Simulation summary

| Crystal | Space group | System | Method | Remark | Result |
|---|---|---|---|---|---|
| intergranular diffusion of Zr along the Σ5 (210)[001] symmetrical tilt boundary in fcc Rh | - | - | PBEsol | the same calculation in r2SCAN missed its lab check | Arrhenius activation energy for diffusion along [001], including any point-defect formation term 2.45 eV; Arrhenius activation energy for diffusion along [12̄0], including any point-defect formation term 2.82 eV; activation energy in the easiest direction minus the bulk value -1.35 eV; activation energy in the easiest direction minus the bulk value, plus the segregation energy -2.07 eV |
| HfZrO₄ (hafnium zirconate) | Pc, no. 7 | La-Sr pair (La_Zr–Sr_Hf), chemically ordered alloy, most stable configuration at every charge state | r2SCAN | not checked against measurements | relaxation volume at charge -1, Fermi level at the top of the valence band 28.8 Å³; Ω_rel for q = -1 with EF at the conduction-band minimum 26.7 Å³; strain derivative of the defect formation energy, dE_f/dε, for biaxial tension in the (001) plane, q = -1, EF at the VBM -465 meV/%; formation energy change per unit tensile strain under [100] uniaxial stress, q = -1, EF at the valence band maximum -70 meV/% |
| GaSb (gallium(III) antimonide) | - | Ti atom occupying a Ga lattice site, lowest-energy configuration for each charge state | HSE06 | not checked against measurements | transition level ε(0/−) measured from the VBM 0.49 eV; pressure coefficient of the (0/-1) transition level relative to the valence band maximum 10 meV/GPa; pressure coefficient of the depth of the (0/-1) charge transition level below the conduction band edge 143 meV/GPa |
| amorphous In-Zn mixed oxide with a molar In-to-Zn ratio of 2:1 | - | 48 In atoms, quenched sample no. 7, free of defects | HSE06 on r²SCAN geometries | such values missed their lab check, which had only other elements; a learned potential made the glass | average absolute nuclear quadrupole coupling constant C_Q of ¹¹⁵In across all sites 202 MHz; ⟨abs(C_Q)⟩ of ¹¹⁵In over the 4 sites with 4 In–O bonds each 236 MHz; ⟨abs(C_Q)⟩ of ¹¹⁵In over the 21 sites with 5 In–O bonds each 194 MHz; ⟨abs(C_Q)⟩ of ¹¹⁵In over the 23 sites with 6 In–O bonds each 203 MHz |